First-principles data

- MnSi3P3 (P2_1, #4): HSE06 calculated bandgap 0.65 eV
- TaVP4 (Cm, #8): r2SCAN absorptance averaged over the solar spectrum in the opaque limit 52 %, daylight transmittance of a 10 nm film 22 %, energy width ΔE of the hyperbolic window 0.00 eV, average interband ε₂ between 800 and 2500 nm 16